Simulation summary

Task: estimate the rev-vdW-DF2 result for the band of the rock of CH3 bonded to C (mixed with the rock of CH3 bonded to N; C-C stretch of CH3 bonded to C; the highest in wavenumber of 3 such; 4 modes per cell) at the reacting site after the step O-H* + Hf(NEtMe)4 → O-Hf(NEtMe)3* + HNEtMe on Si(100)-(2×1):H,OH (one of each per dimer, OH at the same end of every dimer in a row) (1.2 nm² per periodic cell) (remark: not checked against measurements; the product may have lower forms).
Answer: integrated IR absorption intensity per cell, polarised along the surface normal 8.5 km/mol